r2SCAN+rVV10 predicts that Tl3CeU2Se6 (C2/m) has a mean net atomic charge of Tl from Bader analysis of 0.55 e, a mean net atomic charge of Ce from Bader analysis of 1.75 e, a mean net atomic charge of U from Bader analysis of 1.83 e and a mean net atomic charge of Se from Bader analysis of -1.18 e.

DFT (r2SCAN) predicts that Ba3Mg2In9 (Immm, no. 71) has a density of states at the Fermi level of 0.43 per eV per atom.